Simulation summary

transition-state theory on r²SCAN+rVV10 run on clean TiN(100) surface, reaction [C2H5O]* + MoF6 → F* + [C2H5O]MoF5 at a full inhibitor layer of ethanol (bound by EtOH → C2H5O* + ½ H2; 6.7 per nm²), 1.78 nm² surface unit cell, gas-phase pressure of 10 Pa (remark: not checked against measurements; each molecule is taken to wait as the bound ion; from a constrained structure, not a true saddle; its electronic state is in doubt; the adsorbed precursor is ionized, so this holds only at about one per cell; the top may be a constrained point on the way into the layer; with estimated vibrations) finished: Ea(from adsorbed state, 400 °C) in the Arrhenius rate law = 1.14 eV, log10 of the attempt frequency for reaction from the adsorbed state in s⁻¹ at 400 °C = 12.2
transition-state theory on rev-vdW-DF2//r²SCAN+rVV10 run on amorphous HfO2 surface with 6.7 F atoms per nm², reaction [C4H9S]* + Ru(tmm)(CO)3 → [C4H9S]Ru(tmm)(CO)2* + CO (Ru(tmm)(CO)3 = tricarbonyl(trimethylenemethane)ruthenium) at a full inhibitor layer of butanethiol (bound by BuSH + F* → C4H9S* + HF; 4.2 per nm²), 1.19 nm² surface unit cell, gas-phase pressure of 10 Pa (remark: not checked against measurements; an unconfirmed saddle; one patch of a glass that a learned potential made; the slab has a lower form; with estimated vibrations) finished: Ea(from adsorbed state, 250 °C) in the Arrhenius rate law = 2.35 eV, log10[k(250 °C)/s⁻¹] for the adsorbed precursor state reacting = -10.0, log10(k_−1/s⁻¹) for the reverse step at 250 °C = 9.3, decadic logarithm of the reaction probability per incident molecule at 250 °C = -22.8
transition-state theory on HSE06-D3(BJ)//r²SCAN+rVV10 run on amorphous SiO2 with 4.1 OH/nm², reaction O-H* + HfCl4 → O-HfCl3* + HCl at a full inhibitor layer of phenol (bound by phenol + OH* → C6H5O* + H2O; 4.1 per nm²), less one molecule per cell,, 1.45 nm² surface unit cell, gas-phase pressure of 10 Pa (remark: not checked against measurements; one patch of a glass that a learned potential made; the slab has a lower form; with estimated vibrations) finished: Ea(from adsorbed state, 250 °C) in the Arrhenius rate law = 1.35 eV, log10[k(250 °C)/s⁻¹] for the adsorbed precursor state reacting = -1.6, log10(k_−1/s⁻¹) for the reverse step at 250 °C = 7.1, decadic logarithm of the reaction probability per incident molecule at 250 °C = -12.3
transition-state theory on optB88-vdW//r²SCAN+rVV10 run on bare Ru(0001) slab, reaction Ru(tmm)(CO)3 → C7H5O3Ru* + H* (by C-H scission; Ru(tmm)(CO)3 = tricarbonyl(trimethylenemethane)ruthenium) at a full inhibitor layer of octylphosphonic acid (bound by OctPO3H2 → PC8H18O3* + ½ H2; 5.7 per nm²), less one molecule per cell,, 1.57 nm² surface unit cell, gas-phase pressure of 10 Pa (remark: not checked against measurements; from a constrained structure, not a true saddle; the reference layer relaxed to a lower form; with estimated vibrations) finished: Ea(from adsorbed state, 250 °C) in the Arrhenius rate law = 3.76 eV, log10[k(250 °C)/s⁻¹] for the adsorbed precursor state reacting = -23.8, decadic logarithm of the reaction probability per incident molecule at 250 °C = -34.3
transition-state theory on optB88-vdW//r²SCAN+rVV10 run on CoSi2(111) (bare, Si-Co-Si termination), reaction Hf(NMe2)4 → C8H23HfN4* + H* (by C-H scission; Hf(NMe2)4 = tetrakis(dimethylamido)hafnium) at a full inhibitor layer of (dimethylamino)trimethylsilane (bound by SiMe3(NMe2) → SiC5H14N* + H*; 2.7 per nm²), less one molecule per cell,, 1.10 nm² surface unit cell, gas-phase pressure of 10 Pa (remark: not checked against measurements; with estimated vibrations) finished: Ea(from adsorbed state, 250 °C) in the Arrhenius rate law = 1.69 eV, log10[k(250 °C)/s⁻¹] for the adsorbed precursor state reacting = -9.8, log10(k_−1/s⁻¹) for the reverse step at 250 °C = 5.7, decadic logarithm of the reaction probability per incident molecule at 250 °C = -15.3
transition-state theory on HSE06-D3(BJ)//r²SCAN+rVV10 run on amorphous Al2O3 with 7.2 OH/nm², reaction O-H* + MoO2(acac)2 → O-MoO2(acac)* + Hacac (MoO2(acac)2 = bis(acetylacetonato)dioxomolybdenum) at a full inhibitor layer of (dimethylamino)trimethylsilane (bound by SiMe3(NMe2) + H* → SiC3H9* + C2H7N; 2.7 per nm²), less one molecule per cell,, 1.11 nm² surface unit cell, gas-phase pressure of 10 Pa (remark: not checked against measurements; crowded by its periodic images; one patch of a glass that a learned potential made; the slab has a lower form; with estimated vibrations) finished: Ea(from adsorbed state, 250 °C) in the Arrhenius rate law = 1.02 eV, log10[k(250 °C)/s⁻¹] for the adsorbed precursor state reacting = 3.3
transition-state theory on rev-vdW-DF2//r²SCAN+rVV10 run on bare W(110), reaction LaCp3 → C15H14La* + H* (by C-H scission; LaCp3 = tris(cyclopentadienyl)lanthanum) at a full inhibitor layer of butanethiol (bound by BuSH → C4H9S* + ½ H2; 6.1 per nm²), less one molecule per cell,, 1.48 nm² cell, gas at 10 Pa (remark: not checked against measurements; from a constrained structure, not a true saddle; the inhibitors move aside, over an unknown barrier; the reference layer relaxed to a lower form; the top may be a constrained point on the way into the layer; with estimated vibrations) finished: Ea(from adsorbed state, 250 °C) in the Arrhenius rate law = 4.08 eV, log10[k(250 °C)/s⁻¹] for the adsorbed precursor state reacting = -28.2, decadic logarithm of the reaction probability per incident molecule at 250 °C = -40.2
transition-state theory on r²SCAN+rVV10 run on Si0.5Ge0.5(100) carrying OH on the Si and H on the Ge of each dimer, alternately on either side of the row, reaction O-H* + Ru(tmm)(CO)3 → O-Ru(CO)3(tmm·H)* (Ru(tmm)(CO)3 = tricarbonyl(trimethylenemethane)ruthenium), 1.22 nm² surface unit cell, gas-phase pressure of 10 Pa (remark: this method missed its lab check on sticking probabilities; a lower path may exist; one random arrangement of the alloy; the saddle covers only part of the step; the saddle may be that of another motion) finished: Ea(from adsorbed state, 250 °C) in the Arrhenius rate law = 0.96 eV, log10 of the attempt frequency for reaction from the adsorbed state in s⁻¹ at 250 °C = 12.0, log10[k(250 °C)/s⁻¹] for the adsorbed precursor state reacting = 2.8, log10(k_−1/s⁻¹) for the reverse step at 250 °C = 2.7, log10 of the site-normalised forward rate (s⁻¹) at 250 °C, reverse step neglected = -5.7
transition-state theory on r²SCAN+rVV10 run on bare Cu(111) slab, reaction Ru(tmm)(CO)3 → Ru(CO)3* + tmm* (Ru(tmm)(CO)3 = tricarbonyl(trimethylenemethane)ruthenium) at a full inhibitor layer of isopropanol (bound by iPrOH → C3H7O* + ½ H2; 3.4 per nm²), less one molecule per cell,, 1.48 nm² surface unit cell, gas-phase pressure of 10 Pa (remark: not checked against measurements; from a constrained structure, not a true saddle; the inhibitors move aside, over an unknown barrier; the top may be a constrained point on the way into the layer; with estimated vibrations) finished: Ea(from adsorbed state, 250 °C) in the Arrhenius rate law = 0.32 eV, log10 of the attempt frequency for reaction from the adsorbed state in s⁻¹ at 250 °C = 12.6, log10[k(250 °C)/s⁻¹] for the adsorbed precursor state reacting = 9.5, log10(k_−1/s⁻¹) for the reverse step at 250 °C = 3.9, log10 of the site-normalised forward rate (s⁻¹) at 250 °C, reverse step neglected = -0.8
transition-state theory on optB88-vdW//r²SCAN+rVV10 run on bare Mo(110) slab, reaction [C8H18O3P]* + Mo(CO)6 → [C8H18O3P]Mo(CO)5* + CO at a full inhibitor layer of octylphosphonic acid (bound by OctPO3H2 → PC8H18O3* + ½ H2; 5.9 per nm²), 1.54 nm² surface unit cell, gas-phase pressure of 10 Pa (remark: not checked against measurements; from a constrained structure, not a true saddle; with estimated vibrations) finished: Ea(from adsorbed state, 250 °C) in the Arrhenius rate law = 12.06 eV, log10[k(250 °C)/s⁻¹] for the adsorbed precursor state reacting = -107.2, decadic logarithm of the reaction probability per incident molecule at 250 °C = -120.0
transition-state theory on optB88-vdW//r²SCAN+rVV10 run on amorphous Ta2O5 with 4.7 OH/nm², reaction C2H5O* + H2O → EtOH + OH* at a full inhibitor layer of ethanol (bound by EtOH + OH* → C2H5O* + H2O; 4.7 per nm²), 1.27 nm² surface unit cell, gas-phase pressure of 10 Pa (remark: r2SCAN+rVV10 missed its lab check on layers' densities and losses; one patch of a glass that a learned potential made; the slab has a lower form) finished: Ea(from adsorbed state, 250 °C) in the Arrhenius rate law = 0.56 eV, log10[k(250 °C)/s⁻¹] for the adsorbed precursor state reacting = 7.2, log10(k_−1/s⁻¹) for the reverse step at 250 °C = 11.6, Arrhenius activation energy for desorption of the gaseous product at 250 °C = 0.54 eV, log10[k_des(product) (s⁻¹)] at 250 °C = 12.5, decadic logarithm of the reaction probability per incident molecule at 250 °C = -3.8
transition-state theory on rev-vdW-DF2//r²SCAN+rVV10 run on a-Si3N4 surface bearing 4.3 NH2 groups and 4.3 NH groups per nm², reaction N-H* + Ru(tmm)(CO)3 → N-Ru(CO)3(tmm·H)* (Ru(tmm)(CO)3 = tricarbonyl(trimethylenemethane)ruthenium) at a full inhibitor layer of pinacolborane (bound by HBpin + H* → BC6H12O2* + H2; 1.7 per nm²), 1.16 nm² surface unit cell, gas-phase pressure of 10 Pa (remark: not checked against measurements; its edge-sharing tetrahedra may be unusually reactive; one patch of a glass that a learned potential made; the slab has a lower form; with estimated vibrations) finished: Ea(from adsorbed state, 250 °C) in the Arrhenius rate law = 1.38 eV, log10[k(250 °C)/s⁻¹] for the adsorbed precursor state reacting = -0.1, log10(k_−1/s⁻¹) for the reverse step at 250 °C = 8.2, log10 of the site-normalised forward rate (s⁻¹) at 250 °C, reverse step neglected = -10.1